DFT-r2SCAN gives SrHfTeO₆ [#163] a Hf NQCC (absolute value) of 1571 MHz, a highest NQR transition frequency for Hf of 337 MHz, an electric field gradient Vzz at Te of 0.92 ×10²¹ V/m², an EFG asymmetry parameter η at the Te site of 0.00, an electric field gradient Vzz at O of 9.98 ×10²¹ V/m² and an EFG asymmetry parameter η at the O site of 0.16.

r2SCAN+rVV10 predicts that CH₈BLiN₂O [#15] has a second-order elastic constant C46 of -1.9 GPa.

DFT-r2SCAN predicts that CaPd₁₂ [#191] has an intraband plasma frequency of 4.02 eV, a r.m.s. Fermi speed of 2.91 ×10⁵ m/s, a product of electrical resistivity ρ and carrier mean free path λ of 9.69 ×10⁻¹⁶ Ω m², a minimum plasma frequency of 4.02 eV, a maximum plasma frequency of 4.03 eV and a resistivity × MFP along the best axis of 8.16 ×10⁻¹⁶ Ω m².

DFT-r2SCAN predicts that CaIr₃Ge₇ [#167] has a dNN(Ir–Ge) of 2.51 Å and a dNN(Ca–Ir) of 3.19 Å.

DFT-r2SCAN predicts that Y2Pt8B [Amm2] has a CIELAB lightness L* of 83, a colour parameter a* of 1, a b* (CIELAB color) of 4 and a C* (CIELAB color) of 4.

DFT-HSE06 predicts that C₁₅H₁₇NO₂S [#2] has a theoretical VBM–CBM gap of 4.48 eV.

DFT-r2SCAN predicts that CaPt3Si [I4mm] has a real part of the dielectric function at 633 nm of -4.5 and an optical dielectric constant (imaginary part, 633 nm) of 25.

DFT-r2SCAN gives Zr₂WMn₃ [#166] a magnetic polarization J of 0.48 T and a DOS spin polarization at EF of -3 %.

r2SCAN+rVV10 gives Cs₂KScAs₂ [#72] a ΔEf of -0.91 eV atom⁻¹.

DFT-r2SCAN gives Ir2CuInB [P4/mmm] an absorption cross section per unit volume of a small sphere in water from 400 to 700 nm of 14 μm²/μm³ and an absorption cross section per unit volume of a small sphere in water from 700 to 1350 nm of 6.1 μm²/μm³.

DFT-r2SCAN predicts that LaAg₂Zn₄ [#139] has an imaginary dielectric function ε2 (interband only) at 3 eV of 9.4 and an imaginary dielectric function ε2 (interband only) at 5 eV of 5.3.

DFT-r2SCAN gives BaMgSi [#62] a Mg NQCC (absolute value) of 3.52 MHz, a highest NQR transition frequency for Mg of 1.02 MHz, an electric field gradient Vzz at Si of 2.05 ×10²¹ V/m² and an EFG asymmetry parameter η at the Si site of 0.80.

DFT-r2SCAN predicts that SrLa2Pd2 [P4/mbm] has a second-order elastic constant C11 of 53.3 GPa, a second-order elastic constant C12 of 50.9 GPa, a second-order elastic constant C13 of 41.9 GPa, a second-order elastic constant C33 of 74.2 GPa, a second-order elastic constant C44 of 12.1 GPa and a second-order elastic constant C66 of 12.7 GPa.

DFT-r2SCAN gives ZrPd2Au [Pmmn] a reflectance (λ = 450 nm) of 51 %, a reflectance (λ = 550 nm) of 50 %, a reflectance (λ = 633 nm) of 49 % and a reflectance (λ = 650 nm) of 48 %.

r2SCAN+rVV10 predicts that C₁₁H₁₁N₃ [#5] has a cell volume per atom of 9.0 Å3/atom.

r2SCAN+rVV10 predicts that RbLiCdSe₂ [#119] has a cell volume per atom of 26.4 Å3/atom.